With transition-state theory on optB88-vdW//r2SCAN+rVV10 (no better than guessing on published processes), we obtain for the initial uptake of HfCl4 after the inhibitor butanal (100 Pa; a layer with a one-molecule gap in each cell wherever it stays) on bare Mo(110) surface relative to amorphous SiO2 with 4.1 OH nm⁻² (precursor pressure of 10 Pa) (remark: r2SCAN+rVV10 missed its lab check on sticking probabilities; first steps on ideal surfaces, not a film's selectivity; one patch of a glass that a learned potential made; the limits are for a further step that takes 1 s or no time; the slab has a lower form; this approach missed its lab check on selectivity; uptake on Mo(110) may be too high) a lower bound on log10 of the ratio of uptake rates, Mo(110) to SiO2, at 150 °C of -12.4, a lower bound on log10 of the ratio of uptake rates, Mo(110) to SiO2, at 250 °C of -13.3, a lower bound on log10 of the ratio of uptake rates, Mo(110) to SiO2, at 350 °C of -13.9, an upper limit of the common logarithm of the uptake rate on Mo(110) divided by that on SiO2, 150 °C of -6.4, an upper limit of the common logarithm of the uptake rate on Mo(110) divided by that on SiO2, 250 °C of -6.0 and an upper limit of the common logarithm of the uptake rate on Mo(110) divided by that on SiO2, 350 °C of -5.6.